Simulation summary

## HfZr₃Ti₂N₆ in Amm2
MACE-MPA-0 (machine-learned potential) results
lowest optical-branch frequency at the BZ center (negative for an imaginary mode): 114.1 cm⁻¹